r²SCAN run on RbNa2GeF8 in P2/m finished: electron density of states mass = 17 m_e, effective density of conduction states at 300 K = 1.8e+21 per cm³, distance to the next conduction band of its spin = 4.61 eV, hole mass = 29 m_e, hole density of states mass = 24 m_e, effective density of valence states at 300 K = 3e+21 per cm³
r²SCAN run on KZn(HPO4)(H2PO4)·H2O in P-1 finished: electron density of states mass = 0.53 m_e, effective density of conduction states at 300 K = 9.7e+18 per cm³, distance to the next conduction band = 2.38 eV, hole mass = 13 m_e, hole density of states mass = 11 m_e, effective density of valence states at 300 K = 9.6e+20 per cm³
r2SCAN+rVV10 run on Rb2HoTmSe4 in P2/m finished: electron density of states mass = 1.2 m_e, effective density of conduction states at 300 K = 3.3e+19 per cm³, distance to the next conduction band = 0.00 eV, hole mass = 0.70 m_e, hole density of states mass = 1.4 m_e, effective density of valence states at 300 K = 4.2e+19 per cm³
r2SCAN+rVV10 run on KTbGeS4 in P21 finished: electron density of states mass = 2.6 m_e, effective density of conduction states at 300 K = 1e+20 per cm³, distance to the next conduction band = 0.31 eV, hole mass = 0.89 m_e, hole density of states mass = 2.1 m_e, effective density of valence states at 300 K = 7.4e+19 per cm³
r²SCAN run on BaWN3 in P21/c finished: electron density of states mass = 3.3 m_e, effective density of conduction states at 300 K = 1.5e+20 per cm³, distance to the next conduction band = 0.00 eV, hole mass = 1.3 m_e, hole density of states mass = 3.8 m_e, effective density of valence states at 300 K = 1.8e+20 per cm³
r²SCAN run on NaCuMgS2 in P2/c finished: electron density of states mass = 0.83 m_e, effective density of conduction states at 300 K = 1.9e+19 per cm³, distance to the next conduction band = 0.14 eV, hole mass = 1.5 m_e, hole density of states mass = 2.0 m_e, effective density of valence states at 300 K = 7e+19 per cm³
r²SCAN run on Li3TaO4 in Pmn21 finished: electron density of states mass = 0.71 m_e, effective density of conduction states at 300 K = 1.5e+19 per cm³, distance to the next conduction band = 0.38 eV, hole mass = 6.7 m_e, hole density of states mass = 16 m_e, effective density of valence states at 300 K = 1.7e+21 per cm³
r2SCAN+rVV10 run on Fr2NbBr5Cl in I4mm finished: electron density of states mass = 3.2 m_e, effective density of conduction states at 300 K = 1.4e+20 per cm³, distance to the next conduction band of its spin = 0.04 eV, hole mass = 15 m_e, hole density of states mass = 7.1 m_e, effective density of valence states at 300 K = 4.7e+20 per cm³
r2SCAN+rVV10 run on C13H20N2O in P-1 finished: electron density of states mass = 12 m_e, effective density of conduction states at 300 K = 1e+21 per cm³, distance to the next conduction band = 0.01 eV, hole mass = 7.4 m_e, hole density of states mass = 6.2 m_e, effective density of valence states at 300 K = 3.9e+20 per cm³
r2SCAN+rVV10 run on C10H10Br4MnN2 in C2/c finished: electron density of states mass = 11 m_e, effective density of conduction states at 300 K = 9.1e+20 per cm³, distance to the next conduction band of its spin = 0.00 eV, hole density of states mass = 20 m_e, effective density of valence states at 300 K = 2.2e+21 per cm³, distance to the next valence band of its spin = 0.09 eV
r2SCAN+rVV10 run on Cs3Ca2PuCl9 in P-3m1 finished: electron density of states mass = 1.6 m_e, effective density of conduction states at 300 K = 5e+19 per cm³, distance to the next conduction band of its spin = 0.00 eV, hole density of states mass = 18 m_e, effective density of valence states at 300 K = 1.9e+21 per cm³, distance to the next valence band of its spin = 0.00 eV
r²SCAN run on LiCoN in Pnma finished: electron density of states mass = 2.0 m_e, effective density of conduction states at 300 K = 6.9e+19 per cm³, distance to the next conduction band of its spin = 0.13 eV, hole mass = 2.0 m_e, hole density of states mass = 5.1 m_e, effective density of valence states at 300 K = 2.9e+20 per cm³
r2SCAN+U run on alpha-NaMnO2 in C2/m finished: electron density of states mass = 4.9 m_e, effective density of conduction states at 300 K = 2.8e+20 per cm³, distance to the next conduction band of its spin = 1.21 eV, hole mass = 3.3 m_e, hole density of states mass = 9.3 m_e, effective density of valence states at 300 K = 7.1e+20 per cm³
r2SCAN+rVV10 run on ordered Mg0.25Hg0.5Cd0.25Te in I-42m finished: electron density of states mass = 0.074 m_e, effective density of conduction states at 300 K = 5e+17 per cm³, distance to the next conduction band = 1.96 eV, hole mass = 0.59 m_e, hole density of states mass = 1.3 m_e, effective density of valence states at 300 K = 3.9e+19 per cm³
r²SCAN run on skutterudite Co2Sn3Se3 finished: electron density of states mass = 2.6 m_e, effective density of conduction states at 300 K = 1e+20 per cm³, distance to the next conduction band = 0.00 eV, hole mass = 0.25 m_e, hole density of states mass = 0.22 m_e, effective density of valence states at 300 K = 2.7e+18 per cm³
r2SCAN+U run on Sr3ZnCoO6 in P-1 finished: electron density of states mass = 7.4 m_e, effective density of conduction states at 300 K = 5.1e+20 per cm³, distance to the next conduction band of its spin = 0.00 eV, distance to the conduction bottom of the other spin = 0.03 eV, hole mass = 3.4 m_e, hole density of states mass = 4.8 m_e
r2SCAN+U+rVV10 run on CsCrVI6 in P312 finished: electron density of states mass = 7.8 m_e, effective density of conduction states at 300 K = 5.4e+20 per cm³, distance to the next conduction band of its spin = 0.01 eV, distance to the conduction bottom of the other spin = 1.87 eV, hole mass = 20 m_e, hole density of states mass = 9.4 m_e
r²SCAN run on PbGa2O4 in Ama2 finished: electron density of states mass = 2.5 m_e, effective density of conduction states at 300 K = 9.9e+19 per cm³, distance to the next conduction band = 1.02 eV, hole mass = 2.6 m_e, hole density of states mass = 7.3 m_e, effective density of valence states at 300 K = 4.9e+20 per cm³
r²SCAN run on NaTbSi2O6 in P-1 finished: electron density of states mass = 0.56 m_e, effective density of conduction states at 300 K = 1e+19 per cm³, distance to the next conduction band = 1.47 eV, hole mass = 3.9 m_e, hole density of states mass = 6.1 m_e, effective density of valence states at 300 K = 3.7e+20 per cm³
r²SCAN run on Ba3HfSn2O9 in P-3m1 finished: electron density of states mass = 0.32 m_e, effective density of conduction states at 300 K = 4.6e+18 per cm³, distance to the next conduction band = 2.04 eV, hole mass = 2.0 m_e, hole density of states mass = 6.5 m_e, effective density of valence states at 300 K = 4.2e+20 per cm³
r2SCAN+rVV10 run on CsLuFeS3 in Cmcm finished: electron density of states mass = 3.1 m_e, effective density of conduction states at 300 K = 1.3e+20 per cm³, distance to the next conduction band of its spin = 0.00 eV, hole mass = 1.0 m_e, hole density of states mass = 2.0 m_e, effective density of valence states at 300 K = 6.9e+19 per cm³
r2SCAN+rVV10 run on C12H16N2O in P-1 finished: electron density of states mass = 7.7 m_e, effective density of conduction states at 300 K = 5.4e+20 per cm³, distance to the next conduction band = 0.00 eV, hole mass = 8.5 m_e, hole density of states mass = 7.0 m_e, effective density of valence states at 300 K = 4.6e+20 per cm³
r2SCAN+rVV10 run on ordered LaI0.5Br2.5 in Pm finished: electron density of states mass = 14 m_e, effective density of conduction states at 300 K = 1.3e+21 per cm³, distance to the next conduction band = 0.00 eV, hole mass = 1.7 m_e, hole density of states mass = 1.9 m_e, effective density of valence states at 300 K = 6.5e+19 per cm³
r²SCAN run on KNa4BiO5 in C2/m finished: electron density of states mass = 0.44 m_e, effective density of conduction states at 300 K = 7.3e+18 per cm³, distance to the next conduction band = 2.43 eV, hole mass = 4.5 m_e, hole density of states mass = 7.1 m_e, effective density of valence states at 300 K = 4.8e+20 per cm³
r²SCAN run on KLiSe in P4/nmm finished: electron density of states mass = 0.30 m_e, effective density of conduction states at 300 K = 4.2e+18 per cm³, distance to the next conduction band = 1.02 eV, hole mass = 1.4 m_e, hole density of states mass = 4.4 m_e, effective density of valence states at 300 K = 2.3e+20 per cm³
r²SCAN run on MgSeO4 in Cmce finished: electron density of states mass = 0.46 m_e, effective density of conduction states at 300 K = 8e+18 per cm³, distance to the next conduction band = 1.66 eV, hole mass = 3.9 m_e, hole density of states mass = 6.5 m_e, effective density of valence states at 300 K = 4.2e+20 per cm³
r2SCAN+U run on LiMnFeF6 in P321 finished: electron density of states mass = 24 m_e, effective density of conduction states at 300 K = 2.9e+21 per cm³, distance to the next conduction band of its spin = 0.00 eV, distance to the conduction bottom of the other spin = 3.25 eV, hole mass = 3.4 m_e, hole density of states mass = 2.9 m_e
r²SCAN run on zinc-blende BeSe in F-43m finished: electron density of states mass = 0.82 m_e, effective density of conduction states at 300 K = 1.9e+19 per cm³, distance to the next conduction band = 1.54 eV, hole mass = 0.56 m_e, hole density of states mass = 1.9 m_e, effective density of valence states at 300 K = 6.5e+19 per cm³
r2SCAN+rVV10 run on Rb3Tm2PuS6 in C2/m finished: electron density of states mass = 7.3 m_e, effective density of conduction states at 300 K = 5e+20 per cm³, distance to the next conduction band of its spin = 0.07 eV, distance to the conduction bottom of the other spin = 0.49 eV, hole density of states mass = 14 m_e, effective density of valence states at 300 K = 1.3e+21 per cm³
r²SCAN run on YSnF7 in P21/c finished: electron density of states mass = 0.83 m_e, effective density of conduction states at 300 K = 1.9e+19 per cm³, distance to the next conduction band = 0.59 eV, hole mass = 37 m_e, hole density of states mass = 20 m_e, effective density of valence states at 300 K = 2.3e+21 per cm³
r2SCAN+U run on Na3MnCl6 in P21/c finished: electron density of states mass = 9.4 m_e, effective density of conduction states at 300 K = 7.2e+20 per cm³, distance to the next conduction band of its spin = 0.00 eV, distance to the conduction bottom of the other spin = 2.61 eV, hole mass = 9.6 m_e, hole density of states mass = 7.7 m_e
r2SCAN+U run on NiGa2MoO6 in C2/c finished: electron density of states mass = 10 m_e, effective density of conduction states at 300 K = 8.5e+20 per cm³, distance to the next conduction band of its spin = 0.00 eV, hole mass = 17 m_e, hole density of states mass = 11 m_e, effective density of valence states at 300 K = 9.6e+20 per cm³